Simulation summary

formula  space group  case  theory  remark  result
K₂HgTe  P4/mmm, #123  -  G0W0 with spin-orbit coupling  -  calculated band gap E_g 2.08 eV
InGaZrSn₄O₁₃(100)  C2/m, #12  -  r2SCAN  -  γ_surf 1.12 J/m2
MgZnGa₂Al₂Te₂Se₆  C2, #5  -  HSE06  -  calculated band gap E_g 2.69 eV
MnFeH₄  P1, #1  start: r²SCAN  G0W0@r²SCAN  -  r2SCAN+G0W0 band gap 1.14 eV; smallest same-spin direct gap from G0W0 on top of r²SCAN 1.26 eV; energy separation between spin-up and spin-down conduction band edges from one-shot GW on r2SCAN 0.21 eV; exchange splitting of the valence band maximum from G₀W₀ on top of r²SCAN 0.93 eV
Be4PoSe3  Pm  -  r²SCAN+rVV10  -  density 5.30 g/cc; E_compound − E_competing phases 52 meV per atom; E_coh 3.95 eV atom⁻¹
Hg3Te2Se  P42/mmc  -  r²SCAN+rVV10  -  formation energy -0.04 eV atom⁻¹
CoZn₂Al₄  Cmcm, #63  -  r2SCAN  -  net magnetic moment μ 0.00 μ_B/atom
Ba₂Sc₈Co₃Ir₅  I4/mmm, #139  -  r2SCAN  -  compression modulus 36 GPa
Li₈HgCd₃S₈  Cmm2, #35  -  r²SCAN+rVV10  -  net magnetic moment μ 0.00 μ_B/atom
Ga₅Rh₃GeO₁₄(0001)  R3, #146  -  r2SCAN  may be polar  γ_surf 1.24 J/m2
In₂₃MoAs₇Te₂₄Se  Cm, #8  -  HSE06  -  calculated band gap E_g 0.32 eV
Tl₂HgCdInTa₃O₁₄  P1̄, #2  -  r²SCAN+rVV10  -  formation energy -2.08 eV atom⁻¹
RbScTe2O8  P2/c  -  r²SCAN+rVV10  -  compression modulus 87 GPa
Os₂GeSi₂(021)  Pbcn, #60  -  PBEsol  -  E_vac − E_F 4.63 eV
La₅YSc₃Al₆HfO₂₃N  C2, #5  -  HSE06  -  calculated direct gap E_g^dir 3.96 eV; calculated band gap including spin-orbit coupling 3.93 eV; density 5.36 g/cc; E_compound − E_competing phases 26 meV per atom
ThGe  Fm-3m  -  r2SCAN  -  compression modulus 91 GPa
Th₂RhCu₂(010)  Cmcm, #63  -  PBEsol  -  E_vac − E_F 3.10 eV
In₂WN₄(101̄0)  R3̄, #148  -  r2SCAN  -  γ_surf 1.36 J/m2
CsBaTa₂O₆F  P4/mmm, #123  -  r2SCAN  -  formation energy -3.23 eV atom⁻¹
CeSi₂  I4₁/amd, #141  -  r2SCAN  -  cell volume per atom 20.3 A^3/atom
CaCu₂ZrO₄  P2/c, #13  -  a fit to the RPA's screening (on r²SCAN's bands)  -  range-separation parameter μ 1.33 Å⁻¹
W2Tc3  P42/mnm  (310) surface  r2SCAN  -  γ_surf 3.12 J/m2
BaSc₂OsGe  P4/nmm, #129  -  r2SCAN  -  cell volume per atom 24.3 A^3/atom
KCuSe  Pnma, #62  -  r²SCAN+rVV10  -  compression modulus 26 GPa
KGa2RuO6  Cmcm  -  HSE06  -  calculated band gap E_g 2.51 eV
HfTaSnB3  Cmcm  (010) surface  the study of adsorption in HSE06 (starting from r²SCAN's structures)  -  adsorption energy E_ads of CO calculated with the HSE06 hybrid functional 0.16 eV
Sc₃Ti₃N₅  C2/m, #12  -  r2SCAN  -  net magnetic moment μ 0.00 μ_B/atom
CaCl₂(111)  Pa3̄, #205  -  r2SCAN  -  γ_surf 0.29 J/m2
MgTa₂N₄  Cmcm, #63  -  r2SCAN  -  net magnetic moment μ 0.00 μ_B/atom
TlSr2NbO6  P21/c  -  r2SCAN  -  density 6.75 g/cc; E_compound − E_competing phases 0 meV per atom; E_coh 5.52 eV atom⁻¹
CuMoO₄-III  -  -  r²SCAN+U  -  density 5.56 g/cc; E_compound − E_competing phases -9 meV per atom
Tl₂ThBr₆  C2/c, #15  -  r²SCAN+rVV10  -  net magnetic moment μ 0.00 μ_B/atom